Calculated properties

Calculations on a neutral vacancy on the oxygen sublattice (V<sub>O</sub>) in tetragonal SnO (under +0.5% of biaxial strain in the (001) plane, 32-atom cell) with PBE+D3(BJ) yield a mean outward shift of the defect site's first shell of neighbours of -0.041 Å and a largest shift of a host atom of 0.042 Å.
With PBEsol, we obtain for a neutral vacancy on the phosphorus sublattice (V<sub>P</sub>) (site 3 of 7) in GaAl<sub>6</sub>P<sub>7</sub> (Cm) (42-atom cell) a mean outward shift of the defect site's first shell of neighbours of -0.231 Å and a largest shift of a host atom of 0.479 Å.
With PBEsol, we obtain for a neutral Ru-on-Cu antisite in RuCuAl4 (I422) (24-atom cell) a mean outward shift of the defect site's first shell of neighbours of 0.003 Å and a largest shift of a host atom of 0.077 Å.
With r²SCAN, we obtain for a neutral vacancy on the molybdenum sublattice (V<sub>Mo</sub>) (site 5 of 5) in WMo<sub>7</sub>N<sub>8</sub> (Pmm2) (32-atom cell) a mean outward shift of the defect site's first shell of neighbours of 0.003 Å and a largest shift of a host atom of 0.098 Å.
With PBE, we obtain for a neutral In vacancy (3-fold site) in In2NAs (R3m) (under -2% of biaxial strain in the (0001) plane (on the ordered crystal's own axes), 28-atom cell) a mean outward shift of the defect site's first shell of neighbours of 0.422 Å and a largest shift of a host atom of 0.427 Å.
Calculations on a neutral Se-on-Pb antisite (next to 2 S and 4 Se) in Pb2SSe (P4/mmm) (32-atom cell) with LDA yield a mean outward shift of the defect site's first shell of neighbours of -0.046 Å and a largest shift of a host atom of 0.296 Å.
Calculations on a neutral vacancy on the zirconium sublattice (V<sub>Zr</sub>) (site 2 of 3) in TiZr<sub>3</sub>SSe<sub>7</sub> (P3m1) (36-atom cell) with PBE+D3(BJ) yield a mean outward shift of the defect site's first shell of neighbours of -0.095 Å and a largest shift of a host atom of 0.134 Å.
With r²SCAN, we obtain for a neutral vacancy on the sulfur sublattice (V<sub>S</sub>) (next to 3 Sn) in TiSn<sub>3</sub>S<sub>8</sub> (R-3m) (24-atom cell) a mean outward shift of the defect site's first shell of neighbours of 0.056 Å and a largest shift of a host atom of 0.503 Å.
Calculations on neutral antisite magnesium on the cadmium sublattice (Mg<sub>Cd</sub>) in MgCdF<sub>4</sub> (P4/mmm) (24-atom cell) with PBEsol yield a mean outward shift of the defect site's first shell of neighbours of -0.100 Å and a largest shift of a host atom of 0.103 Å.
With PBEsol, we obtain for a neutral Lu vacancy in LuPd3 (Pm-3m) (32-atom cell) a mean outward shift of the defect site's first shell of neighbours of -0.052 Å and a largest shift of a host atom of 0.052 Å.
With PBEsol, we obtain for a neutral vacancy on the tin sublattice (v<sub>Sn</sub>) in VSnO<sub>4</sub> (Cmmm) (24-atom cell) a mean outward shift of the defect site's first shell of neighbours of 0.141 Å and a largest shift of a host atom of 0.420 Å.
Calculations on neutral antisite bismuth on the sulfur sublattice (Bi<sub>S</sub>) in demicheleite-(I) (BiSI) (Pnma) (24-atom cell) with r2SCAN+D3(BJ) yield a mean outward shift of the defect site's first shell of neighbours of 0.107 Å and a largest shift of a host atom of 0.285 Å.